SrNi4P2 (space group R-3m) by r2SCAN => average Bader volume of Sr 18.3 Å³, average Bader volume of Ni 11.7 Å³, average Bader volume of P 17.8 Å³